Formula  Symmetry  Case  Functional  Remark  Result
Au2InSn  Cm  -  PBEsol  -  density of electronic states g(E) within roughly 0.4 eV on either side of the Fermi level 0.391 states/eV per atom
MgSeTe2Zn2  P3m1, trigonal  -  PBEsol  without LO-TO splitting  ω_max(Γ) 310 1/cm
Ni2Si6Ti  Immm, orthorhombic  +1% equibiaxial strain in (010)  MACE-MPA-0 (machine-learned potential)  -  atomic volume 14.2 Å3/atom
AlB2N2P  P3m1  at 2 GPa  HSE06  -  relative volume variation -0.889 %